Calculated properties

## Pb<sub>3</sub>Cu<sub>3</sub>(PO<sub>4</sub>)<sub>4</sub> (space group C2/c)
r²SCAN shifted to the HSE06 gap results
n at 589 nm along the indicatrix axis 45° from the crystallographic c axis: 1.81
real part of the refractive index for E ∥ b at 589 nm: 1.85
real part of the refractive index at 589 nm with the electric field 19° off the a axis: 1.89

## Ce<sub>3</sub>NpO<sub>8</sub> (space group R-3m)
r²SCAN shifted to the HSE06 gap results
ordinary refractive index at 589 nm: 2.61
refractive index along the c axis at 589 nm: 3.31

## C<sub>5</sub>H<sub>6</sub>Br<sub>2</sub>N<sub>2</sub> (space group Cmce)
r²SCAN+rVV10 shifted to the HSE06 gap results
index of refraction for a-polarized light (589 nm): 1.58
real part of the refractive index for E ∥ b at 589 nm: 2.08
refractive index along the c axis at 589 nm: 1.95

## GaTeI (space group Pmn2<sub>1</sub>)
r²SCAN shifted to the HSE06 gap + spin-orbit coupling results
index of refraction for a-polarized light (589 nm): 3.00
real part of the refractive index for E ∥ b at 589 nm: 2.80
refractive index along the c axis at 589 nm: 2.95

## ZnRuTaO<sub>6</sub> (space group P4<sub>2</sub>nm)
r²SCAN shifted to the HSE06 gap results
ordinary refractive index at 589 nm: 2.94
refractive index along the c axis at 589 nm: 2.87

## SrAl<sub>2</sub>S<sub>4</sub> (space group I422)
r²SCAN shifted to the HSE06 gap results
ordinary refractive index at 589 nm: 2.12
refractive index along the c axis at 589 nm: 2.19

## LuV<sub>2</sub>O<sub>6</sub> (space group P-1)
r²SCAN+U shifted to the HSE06 gap results
refractive index at 589 nm for light polarized at 37° to b: 2.26
n at 589 nm along the indicatrix axis 36° from the crystallographic c axis: 2.51
n at 589 nm along the indicatrix axis 55° from the crystallographic c axis: 2.56

## ScVSbO6 (space group C2/c)
r²SCAN+U shifted to the HSE06 gap results
n at 589 nm along the indicatrix axis 15° from the crystallographic c axis: 2.07
real part of the refractive index at 589 nm with the electric field 16° off the a axis: 2.27
real part of the refractive index for E ∥ b at 589 nm: 2.30

## In<sub>4</sub>SnS<sub>7</sub> (space group Pc)
r²SCAN+rVV10 shifted to the HSE06 gap results
index of refraction for a-polarized light (589 nm): 2.50
real part of the refractive index for E ∥ b at 589 nm: 2.51
refractive index along c* at a wavelength of 589 nm: 2.59

## Eu2B5O9(OH)·H2O (space group P1)
r²SCAN shifted to the HSE06 gap results
refractive index at 589 nm for light polarized at 55° to b: 1.67
n at 589 nm along the indicatrix axis 42° from the crystallographic c axis: 1.68
real part of the refractive index at 589 nm with the electric field 25° off the a axis: 1.70

## HoMo<sub>2</sub>SbO<sub>9</sub> (space group C2/c)
r²SCAN shifted to the HSE06 gap results
n at 589 nm along the indicatrix axis 60° from the crystallographic c axis: 2.09
real part of the refractive index for E ∥ b at 589 nm: 2.10
real part of the refractive index at 589 nm with the electric field 26° off the a axis: 2.13

## K<sub>3</sub>(AsF<sub>6</sub>)Cl<sub>2</sub> (space group C2/m)
r²SCAN shifted to the HSE06 gap results
real part of the refractive index for E ∥ b at 589 nm: 1.45
index of refraction for a-polarized light (589 nm): 1.45
refractive index along the c axis at 589 nm: 1.46

## MgCu2P4 (space group Fddd)
r²SCAN shifted to the HSE06 gap results
index of refraction for a-polarized light (589 nm): 4.19
real part of the refractive index for E ∥ b at 589 nm: 4.38
refractive index along the c axis at 589 nm: 4.58

## Sr<sub>4</sub>Bi<sub>2</sub>O (space group P2<sub>1</sub>/m)
r²SCAN shifted to the HSE06 gap + spin-orbit coupling results
n at 589 nm along the indicatrix axis 13° from the crystallographic c axis: 3.29
real part of the refractive index at 589 nm with the electric field 34° off the a axis: 3.45
real part of the refractive index for E ∥ b at 589 nm: 3.60

## Li<sub>2</sub>ScCl<sub>5</sub> (space group Cmcm)
r²SCAN shifted to the HSE06 gap results
index of refraction for a-polarized light (589 nm): 1.72
real part of the refractive index for E ∥ b at 589 nm: 1.75
refractive index along the c axis at 589 nm: 1.78

## Tl<sub>2</sub>HgSnSe<sub>4</sub> (space group I-42m)
r²SCAN+rVV10 shifted to the HSE06 gap results
ordinary refractive index at 589 nm: 3.80
refractive index along the c axis at 589 nm: 3.86

## Al<sub>2</sub>O<sub>3</sub> (space group P2<sub>1</sub>/m)
r²SCAN shifted to the HSE06 gap results
n at 589 nm along the indicatrix axis 36° from the crystallographic c axis: 1.64
real part of the refractive index at 589 nm with the electric field 48° off the a axis: 1.66
real part of the refractive index for E ∥ b at 589 nm: 1.67
experimental value: Al2O3 (sapphire, R-3c): refractive index 1.76 (single crystal, at 1000 nm, in the basal plane)

## Rb3Ru2Cl9 (space group P63/mmc)
r²SCAN+rVV10 shifted to the HSE06 gap results
ordinary refractive index at 589 nm: 1.72
refractive index along the c axis at 589 nm: 1.94

## Fr<sub>2</sub>TeO<sub>2</sub>F<sub>4</sub> (space group C2/m)
r²SCAN shifted to the HSE06 gap results
n at 589 nm along the indicatrix axis 28° from the crystallographic c axis: 1.59
real part of the refractive index for E ∥ b at 589 nm: 1.61
real part of the refractive index at 589 nm with the electric field 31° off the a axis: 1.69

## RbBF<sub>4</sub> (space group Cmcm)
r²SCAN shifted to the HSE06 gap results
index of refraction for a-polarized light (589 nm): 1.31
real part of the refractive index for E ∥ b at 589 nm: 1.32
refractive index along the c axis at 589 nm: 1.31
experimental value: RbBF4 (Pnma): refractive index 1.333 (at 589 nm)

## SrHf(PO<sub>4</sub>)<sub>2</sub> (space group P-3)
r²SCAN shifted to the HSE06 gap results
ordinary refractive index at 589 nm: 1.68
refractive index along the c axis at 589 nm: 1.72

## C<sub>38</sub>H<sub>20</sub>N<sub>4</sub>O<sub>2</sub> (space group P-1)
r²SCAN+rVV10 shifted to the HSE06 gap results
n at 589 nm along the indicatrix axis 46° from the crystallographic c axis: 0.83
real part of the refractive index at 589 nm with the electric field 18° off the a axis: 1.37
refractive index at 589 nm for light polarized at 25° to b: 2.48

## beta-Cd<sub>2</sub>(OH)<sub>3</sub>Cl
r²SCAN shifted to the HSE06 gap results
index of refraction for a-polarized light (589 nm): 1.71
real part of the refractive index for E ∥ b at 589 nm: 1.70
refractive index along the c axis at 589 nm: 1.72

## Ag<sub>2</sub>In<sub>2</sub>SiSe<sub>6</sub> (space group Cc)
r²SCAN+rVV10 shifted to the HSE06 gap results
real part of the refractive index for E ∥ b at 589 nm: 2.89
n at 589 nm along the indicatrix axis 9° from the crystallographic c axis: 2.92
refractive index at 589 nm nearly normal to the bc plane: 2.97